TPSS predicts that the neutral hydrogen interstitial in rock-salt HfN in Fm3̄m (32-atom host supercell) has an electronic DOS in a window of about ±0.4 eV centered on the Fermi energy of 0.277 states/eV per atom.